LDA run on orthorhombic Cu3Ir4Ni (No. 42) (remark: doubtful: it includes the strain energy of another functional's geometry) finished: mixing enthalpy with respect to Pmmn IrNi and Pmmn IrCu = 10.35 meV per atom